crystal	symmetry	system	method	remark	result
Fe₄CoAl₂	R-3m, rhombohedral	-	EAM (force field)	-	elastic tensor component C44 55.03 GPa; Poisson's ratio (Voigt–Reuss–Hill average) 0.293; longitudinal acoustic velocity (polycrystalline average) 5.921 km s⁻¹; polycrystalline shear wave velocity 3.203 km s⁻¹; Debye temperature (elastic) 458.7 K
Y2CrMoCSi2	Cm	(010) surface, 7.4 Å film	GGA-PBEsol	-	DOS within ~0.2 eV of EF 0.599 states/eV per atom
SrAgSi	P6₃/mmc, hexagonal	potassium-for-strontium substitution, 1/8 substitution	HSE	-	DOS within ~0.4 eV of EF 0.602 states/eV per atom
HfTiPdCu (110)	P4mm, tetragonal	4.5 Å thick film	MGGAC	-	work function Φ 4.2 eV
Sr₂RhNi₃Sb₄	P-4m2, tetragonal	-	GGA-PBEsol	-	DOS within ~0.4 eV of EF 0.622 states/eV per atom
Sc₃Ni₂Ga (101)	P4/mmm, tetragonal	12.0 Å thick film	optB86b-vdW	-	work function Φ 3.8 eV
URuSn	P31m, trigonal	indium-for-tin substitution, 1/9 substitution	GGA-PBEsol	-	DOS within ~0.4 eV of EF 1.863 states/eV per atom; spin polarization P close to the Fermi level 58.62 %; total spin magnetic moment of the cell 11.9 Bohr magnetons; maximum atom-resolved spin moment 1.394 Bohr magnetons
TiFe₆Sn₆	P6/mmm, hexagonal	indium-for-tin substitution (site 1 of 3), 1/18 substitution	r²SCAN+rVV10	not the ground state; doubtful: it includes the strain energy of another functional's geometry	substitutional energy 0.1 eV